DFT results

Ga₄BaAs₄O₁₃ (space group I4̄) by r2SCAN => conduction-band density of states effective mass 1.82 mₑ, lightest principal electron mass 1.03 mₑ, effective electron mass m_n* in the direction of largest mass 1.34 mₑ, vertical energy gap from the conduction band edge to the next band up 0.83 eV, density of states effective mass of holes m_dh 11.52 mₑ, minimum eigenvalue of the hole effective-mass tensor 5.81 mₑ